At the r2SCAN with half a core hole level, a hydroxyl's O at interstitial H (charge +1) in melt-quenched amorphous InGaZnO4 (quench rate 270 K/ps) (remark: such values missed their lab check; a learned potential made the glass; some sites include a lasting rearrangement of the glass) shows a mean O K-edge absorption onset over the 6 sites bonded to 1 In, 1 Ga and 1 Zn (cross-section threshold 0.25 Mb, 1 eV broadening, calibrated to the measured ZnO peak) of 533.93 eV, a site-averaged oxygen K-edge X-ray absorption onset for the 6 atoms bound to 1 indium and 2 zinc (taken at 0.25 Mb after 1 eV broadening and calibration to the experimental peak of ZnO) of 533.50 eV, a centre of gravity of the oxygen K-edge absorption spectrum over 528–548 eV, with 1 eV broadening and calibration to the measured peak of ZnO, averaged across 36 sites of 540.10 eV, a lowest of 36 site-resolved oxygen K-edge absorption centroids (taken from 528 to 548 eV, spectra broadened by 1 eV and calibrated to the experimental ZnO peak) of 539.43 eV, a normalized first moment of the O K-edge XAS over 528–548 eV (1 eV broadening, energy axis aligned to the experimental ZnO peak, highest of 36 sites) of 540.70 eV and a 1σ(E_centroid) for O K-edge XAS over 36 sites of 0.30 eV.